Computed values

formula & space group & functional & energy of formation [eV per atom] \\
\hline
Ni21B6Pb2 & Fm-3m & PBE & -0.18 \\